Simulation summary

According to DFT (PBEsol), tetragonal Ni₂CoV₂Si₄ (space group I4mm) has an elastic tensor component C33 of 278.6 GPa, an elastic tensor component C44 of 50.37 GPa, a ν (Hill average) of 0.363, a polycrystalline longitudinal sound velocity of 6.805 km s⁻¹, a transverse wave speed c_T in a polycrystalline solid of 3.160 km s⁻¹ and a Debye temperature Θ_D from the average sound velocity of 449.2 K.